Computed values

r²SCAN gives SrIrIn3 (space group Imma) a position of the reflectivity dip of 540 nm and a reflectivity at the dip of 47 %.

r²SCAN gives Ca2YZn2 (space group P4/mbm) a position of the reflectivity dip of 520 nm and a reflectivity at the dip of 60 %.